First-principles data

PBEsol on r2SCAN+rVV10 geometries run on a free-standing (001) film of 6 cation layers cut from polar orthorhombic (Pca21) Hf0.5Zr0.5O2, polar axis c, Hf and Zr in alternate planes, 1×2 cell, with 2 × (OH⁻ added on the positive face and H⁺ added on the negative face), doped with 1 Sr for Hf and 1 O vacancy per 53 Å² cell, dopants in the middle layers (remark: not checked against measurements; the doped film is only metastable; sensitive to the arrangement of H; its sign can depend on which middle layer the dopants took) finished: change in vacuum-level offset upon doping (positive-polarization face minus negative-polarization face) = -0.40 eV
r2SCAN+rVV10 run on freestanding (001)-oriented HfO2 thin film 6 cation layers thick, cut from the ferroelectric orthorhombic Pca2_1 phase, polar axis c, 1×2 cell, with 2 × (OH⁻ added on the positive face and H⁺ added on the negative face), doped with 1 N for O and 1 F for O per 52 Å² cell, dopants in the outermost cation layer at the polarization's negative face (remark: not checked against measurements; sensitive to the arrangement of H) finished: change in vacuum-level offset upon doping (positive-polarization face minus negative-polarization face) = -0.92 eV
r2SCAN on r2SCAN+rVV10 geometries run on freestanding (001)-oriented HfO2 thin film 6 cation layers thick, cut from the ferroelectric orthorhombic Pca2_1 phase, polar axis c, 1×2 cell, with 2 × (OH⁻ added on the positive face and H⁺ added on the negative face), doped with 1 Al for Hf and 1 interstitial H per 52 Å² cell, dopants in the outermost cation layer at the polarization's positive face (remark: not checked against measurements; sensitive to the arrangement of H) finished: change in vacuum-level offset upon doping (positive-polarization face minus negative-polarization face) = -0.30 eV